Simulation summary

atomic C on the Ru/Si-terminated CsCl-type RuSi(110) surface, 1.4 C atoms/nm², most stable site / rev-vdW-DF2 (remark: this method missed its lab check on pure metals) / C adatom binding energy (gas reference: CH4 − 2 H2, exothermic negative) 2.27 eV